Calculated properties

r2SCAN+rVV10 gives Eu3SbBr3 (Pm-3m, no. 221) a magnetization of 1.00 T and a spin polarization ratio at the Fermi level of 100 %.